DFT results

When a single Co adatom on Co(0001) under 3% biaxial compressive strain is calculated with RPBE, the shortest distance to an Co atom at the transition state of the lowest-barrier hop is 2.23 Å, the hTS of the easiest hop (zero at the clean surface's outermost atom) is 1.79 Å, the q_Bader at the saddle point of the easiest hop is 0.10 e and the absolute Hirshfeld spin moment of the adatom at the saddle point of the easiest hop is 2.18 μ_B.